Calculated properties

formula	symmetry	case	theory	E_form [eV]
tetragonal Mo5Ge3	#140	neutral missing Mo atom, 4b site (0, 0.5, 0.25), under Mo-rich conditions	r²SCAN	0.60
InGaN2	I-42d	neutral Ga vacancy, Ga-rich	r²SCAN	7.18
orthorhombic TiNiAs	#62	neutral missing Ni atom, Ni-rich limit	r²SCAN	0.46
tetragonal barium triselenide	#113	neutral missing Ba atom, Ba-rich limit	r2SCAN+rVV10	6.94
orthorhombic HfSnO4	#65	neutral missing O atom, Wyckoff position 4i (0, 0.31, 0), O-rich limit	r²SCAN	4.92
Ti2Ge3Si	Pmma	neutral Ti vacancy, site 2f at 0.25 0.5 0.61, Ti-rich	r²SCAN	2.31
ThCr2Si2-type BaRu2As2	-	neutral missing Ba atom, Ba-rich limit	r²SCAN	3.30
rhombohedral ordered In0.5Al0.5As	#160	neutral missing As atom, Wyckoff 3a, (x, y, z) = (0, 0, 0.62), As-rich chemical potentials	r2SCAN+rVV10	2.84